formula, space group, system, theory, remark, surface energy σ [J/m2]
orthorhombic BiPdBa, Pnma, (2 1 1) slab, r2SCAN meta-GGA, perhaps lowered by a distortion, 0.45
tetragonal HgAg2SiTe4, I-42m, (0 0 1) slab, r²SCAN+rVV10, may be polar, 0.87
Cr7Se8, C2/m, (001) surface, r2SCAN meta-GGA, -, 0.62
orthorhombic Rh3BaSi2, Imma, (1 1 0) slab, r2SCAN meta-GGA, perhaps lowered by a distortion, 1.43
cubic AlTiAu2, Fm-3m, (1 1 1) slab, r2SCAN meta-GGA, -, 1.18
triclinic NiGa7B8F32, P1, (0 1 0) slab, r2SCAN meta-GGA, -, 0.05
PrPt5, P6/mmm, (11-22) surface, r2SCAN meta-GGA, -, 1.89
orthorhombic Ag3Nd2CsTe5, Cmcm, (0 2 1) slab, r²SCAN+rVV10, -, 0.44
skutterudite Ru4BaSb12, -, (3 0 1) slab, r2SCAN meta-GGA, -, 1.05
monoclinic Li4C3, C2/m, (2 0 -1) slab, r2SCAN meta-GGA, -, 0.72
monoclinic Ga2Mn2Ge, C2/m, (2 0 1) slab, r2SCAN meta-GGA, -, 1.02
trigonal CuIr2La6, P-31m, (10-11) slab, DFT (PBEsol), -, 0.75
RbBi4Se7, C2/m, (20-3) surface, r2SCAN meta-GGA, -, 0.22
triclinic MoCd8Hg3Te12, P1, (1 1 1) slab, r²SCAN+rVV10, -, 0.35
tetragonal Nb4Ta4Ag7KO24, I4mm, (1 0 1) slab, r2SCAN meta-GGA, -, 1.12
hexagonal SnGd2, P63/mmc, (11-24) slab, r2SCAN meta-GGA, -, 1.02